Q: What does RPBE give for the (0001) facet of rhombohedral InTeS2 (space group R-3m)?
A: The adsorption energy of H by RPBE is 0.49 eV.

Task: estimate the r2SCAN meta-GGA result for the (001) facet of stannite-type Cu2HgGeTe4 (alternative termination).
Answer: surface energy 0.49 J/m²